DFT results

## anatase TiO2 with 3 B for Ti and 1 interstitial B in 16 formula units, lowest arrangement found, stress-free, space group P1
r²SCAN+rVV10 results
remark: not checked against measurements
O-projected weight of the valence band edge: 0.96
Ti weight at the conduction band minimum (CBM): 0.93
O weight at the conduction band minimum (CBM): 0.07

## 8-formula-unit SrTiO3 perovskite supercell with 4 Nd substituted for Sr and 4 Al for Ti, single SQS cell, no applied stress, Cc space group
r²SCAN+rVV10 results
remark: not checked against measurements; 4f levels left out
O-projected weight of the valence band edge: 0.96
Ti weight at the conduction band minimum (CBM): 0.89
O weight at the conduction band minimum (CBM): 0.09

## (001)-oriented SrTiO3/SrHfO3 perovskite superlattice, alternating 3 and 1 cation planes, zero stress, space group Pc
r²SCAN+rVV10 results
remark: not checked against measurements; its symmetry isn't settled
O-projected weight of the valence band edge: 0.98
Ti weight at the conduction band minimum (CBM): 0.90
O weight at the conduction band minimum (CBM): 0.07

## rutile-type TiO2 with 1 B and 1 Ta substituted on the Ti sublattice per 16-formula-unit cell, lowest-energy configuration found, zero stress, space group P1
r²SCAN+rVV10 results
remark: not checked against measurements; the rutile cell can't hold a distortion that may lower it
O-projected weight of the valence band edge: 0.97
Ti weight at the conduction band minimum (CBM): 0.95
O weight at the conduction band minimum (CBM): 0.05